Simulation summary

Crystal	Symmetry	Theory	Result
orthorhombic Mg$_{6}$Pd$_{2}$Sn	Immm, no. 71	DFT-r2SCAN	mean Bader charge (Mg) 1.42 e; mean Bader charge (Pd) -2.97 e; mean Bader charge (Sn) -2.56 e
monoclinic Ba$_{3}$Pd$_{20}$O$_{40}$	Cm, no. 8	DFT-r2SCAN	mean Bader charge (Ba) 1.70 e; mean Bader charge (Pd) 1.45 e; mean Bader charge (O) -0.85 e
hexagonal NdCrGe$_{3}$	P6$_{3}$/mmc, no. 194	DFT-r2SCAN	mean Bader charge (Nd) 1.56 e; mean Bader charge (Cr) 0.68 e; mean Bader charge (Ge) -0.75 e
orthorhombic Mg$_{2}$InSbN$_{4}$	Pmn2$_{1}$, no. 31	DFT-r2SCAN	mean Bader charge (Mg) 1.70 e; mean Bader charge (In) 1.55 e; mean Bader charge (Sb) 2.32 e; mean Bader charge (N) -1.82 e
orthorhombic Fe$_{3}$Pd$_{4}$Au	Pmma, no. 51	DFT-r2SCAN	mean Bader charge (Fe) 0.67 e; mean Bader charge (Pd) -0.40 e; mean Bader charge (Au) -0.44 e
Na4Mg3H10	I4/mmm	DFT-r2SCAN	mean Bader charge (Na) 0.87 e; mean Bader charge (Mg) 1.66 e; mean Bader charge (H) -0.85 e
monoclinic BaAg$_{2}$In$_{2}$	C2/c, no. 15	DFT-r2SCAN	mean Bader charge (Ba) 1.28 e; mean Bader charge (Ag) -0.55 e; mean Bader charge (In) -0.09 e
monoclinic ZnInF$_{5}$	C2/c, no. 15	DFT-r2SCAN	mean Bader charge (Zn) 1.55 e; mean Bader charge (In) 2.23 e; mean Bader charge (F) -0.76 e
gamma-lithium iron(III) oxide	I4$_{1}$/amd, no. 141	r2SCAN+U	mean Bader charge (Li) 0.90 e; mean Bader charge (Fe) 1.89 e; mean Bader charge (O) -1.39 e
orthorhombic Ca$_{2}$Au$_{3}$In$_{4}$Si$_{2}$	Cmmm, no. 65	DFT-r2SCAN	mean Bader charge (Ca) 1.45 e; mean Bader charge (Au) -1.29 e; mean Bader charge (In) 0.44 e; mean Bader charge (Si) -0.39 e
La2Pd7Al12	P-6	DFT-r2SCAN	mean Bader charge (La) 1.49 e; mean Bader charge (Pd) -2.80 e; mean Bader charge (Al) 1.38 e
orthorhombic HfRhAu$_{2}$	Pmmn, no. 59	DFT-r2SCAN	mean Bader charge (Hf) 1.88 e; mean Bader charge (Rh) -0.63 e; mean Bader charge (Au) -0.63 e
hexagonal LaPt$_{4}$In$_{4}$	P6$_{3}$/mmc, no. 194	DFT-r2SCAN	mean Bader charge (La) 1.64 e; mean Bader charge (Pt) -1.11 e; mean Bader charge (In) 0.70 e
triclinic IBr$_{3}$Cl	P1, no. 1	r2SCAN+rVV10	mean Bader charge (I) 0.63 e; mean Bader charge (Br) -0.10 e; mean Bader charge (Cl) -0.32 e
monoclinic CaRuF$_{6}$	C2/m, no. 12	r2SCAN+rVV10	mean Bader charge (Ca) 1.73 e; mean Bader charge (Ru) 2.22 e; mean Bader charge (F) -0.66 e
triclinic SrIrO$_{3}$	P-1, no. 2	DFT-r2SCAN	mean Bader charge (Sr) 1.64 e; mean Bader charge (Ir) 1.70 e; mean Bader charge (O) -1.11 e
orthorhombic CaPt$_{2}$Si$_{4}$	Pnma, no. 62	DFT-r2SCAN	mean Bader charge (Ca) 1.34 e; mean Bader charge (Pt) -1.72 e; mean Bader charge (Si) 0.53 e
orthorhombic Cs$_{2}$EuCl$_{5}$	Pnma, no. 62	r2SCAN+rVV10	mean Bader charge (Cs) 0.88 e; mean Bader charge (Eu) 1.98 e; mean Bader charge (Cl) -0.75 e
triclinic SrEuCmNbO$_{6}$	P-1, no. 2	DFT-r2SCAN	mean Bader charge (Sr) 1.61 e; mean Bader charge (Eu) 1.65 e; mean Bader charge (Cm) 2.05 e; mean Bader charge (Nb) 2.82 e; mean Bader charge (O) -1.36 e
LaYCo4B4	P4/mmm	DFT-r2SCAN	mean Bader charge (La) 1.52 e; mean Bader charge (Y) 1.78 e; mean Bader charge (Co) -0.19 e; mean Bader charge (B) -0.63 e
tetragonal SrRhN	P4$_{2}$/mmc, no. 131	DFT-r2SCAN	mean Bader charge (Sr) 1.45 e; mean Bader charge (Rh) -0.15 e; mean Bader charge (N) -1.30 e
tetragonal MgRh$_{2}$PdC	P4/mmm, no. 123	DFT-r2SCAN	mean Bader charge (Mg) 1.62 e; mean Bader charge (Rh) -0.29 e; mean Bader charge (Pd) -0.31 e; mean Bader charge (C) -0.73 e
monoclinic Cd$_{2}$Ge$_{2}$As$_{3}$P	C2, no. 5	r2SCAN+rVV10	mean Bader charge (Cd) 0.57 e; mean Bader charge (Ge) 0.60 e; mean Bader charge (As) -0.55 e; mean Bader charge (P) -0.70 e
Zr2As	Pnma	DFT-r2SCAN	mean Bader charge (Zr) 0.92 e; mean Bader charge (As) -1.84 e
triclinic C$_{16}$H$_{16}$N$_{4}$O$_{4}$	P-1, no. 2	r2SCAN+rVV10	mean Bader charge (C) 0.36 e; mean Bader charge (H) 0.30 e; mean Bader charge (O) -1.28 e; mean Bader charge (N) -1.35 e
monoclinic TlAc$_{3}$O$_{3}$	C2/m, no. 12	r2SCAN+rVV10	mean Bader charge (Tl) -1.52 e; mean Bader charge (Ac) 2.00 e; mean Bader charge (O) -1.49 e
tetragonal Hf$_{5}$NiRu$_{4}$	P4/mmm, no. 123	DFT-r2SCAN	mean Bader charge (Hf) 1.54 e; mean Bader charge (Ni) -1.31 e; mean Bader charge (Ru) -1.60 e
rhombohedral Hf$_{2}$Zn$_{2}$C	R-3m, no. 166	DFT-r2SCAN	mean Bader charge (Hf) 1.54 e; mean Bader charge (Zn) -0.44 e; mean Bader charge (C) -2.21 e
monoclinic Mg$_{3}$In$_{4}$Ga	C2/m, no. 12	DFT-r2SCAN	mean Bader charge (Mg) 1.43 e; mean Bader charge (In) -0.79 e; mean Bader charge (Ga) -1.15 e
orthorhombic YPd$_{2}$Bi	Pmmn, no. 59	DFT-r2SCAN	mean Bader charge (Y) 1.71 e; mean Bader charge (Pd) -0.75 e; mean Bader charge (Bi) -0.22 e
tetragonal SrAu$_{5}$Si$_{2}$Bi	P4/mmm, no. 123	DFT-r2SCAN	mean Bader charge (Sr) 1.53 e; mean Bader charge (Au) -0.88 e; mean Bader charge (Si) 1.08 e; mean Bader charge (Bi) 0.70 e
rhombohedral AgAsSe$_{2}$	R-3m, no. 166	DFT-r2SCAN	mean Bader charge (Ag) 0.40 e; mean Bader charge (As) 0.62 e; mean Bader charge (Se) -0.51 e